DFT results

Ru in P63/mmc, C-F pair (interstitial C and F off-centre on a vacant Ru site), 96-site supercell, 2.36 Å apart, sharing no host neighbours, C beside 5 Ru, F beside 3 Ru by r2SCAN → off-center displacement of F 0.80 Å